Calculated properties

a Si dangling bond (backed by two O and one Si) with added NH2 near the interface of SiO2 on Si(001) (model 2) (0.9 Å from interface 1 on the amorphous SiO2 side) was studied in r2SCAN (remark: one site in one model; shallow levels aren't counted; a lower structure may be missing; its depth differs with its charge), where its Fermi-level-independent charge state within the band gap of Si equals 0.00 e.
a Si dangling bond with two Si back bonds and one O back bond near the Si(001)/HfSiO4 interface after Cl addition (0.7 Å deep in Si, interface 1, top HfSiO4/Si(001) interface) was studied in r2SCAN (remark: one site in one model; shallow levels aren't counted; a lower structure may be missing), where its Fermi-level-independent charge state within the band gap of Si equals 0.00 e.